First-principles data

At the r²SCAN level, the (001) Al₁₀Pd₃₉IrLa₆Ca₄ surface (Pmm2) shows a surface energy of 1.3 J m⁻².